Computed values

We ran r2SCAN on Sr2Rh4PdSn3 in P-4m2 and found that its quadrupole coupling size (Pd) is 1.48 MHz and its highest NQR line (Pd) is 0.444 MHz.